{"compound": "zirconium oxide (ZrO2)", "space_group": "P42/nmc", "system": "Ar interstitial", "method": "HSE06", "dNN(Ar–Zr) at q = +4 [Å]": 2.44, "dNN(Ar–O) at q = +2 [Å]": 2.36, "dNN(Ar–O) at q = 0 [Å]": 2.41, "dNN(Ar–O) at q = -1 [Å]": 2.41}